HSE06 at r2SCAN's lattice predicts that a substitutional N atom complexed with a substitutional Se atom in diamond cubic Si in Fd-3m (charge state 0, C_3v symmetry) has an average N–Si bond length (3 bonds of the defect N, 64-site supercell, single k-point) of 1.834 Å.

PBEsol at r2SCAN's lattice predicts that N incorporated on the C sublattice complexed with a C-site vacancy in 4H-SiC (4H host, defect with charge -1 and Cs point-group symmetry) has an interatomic distance d_N–Si from the defect N, averaged over 3 adjacent Si atoms of 1.805 Å.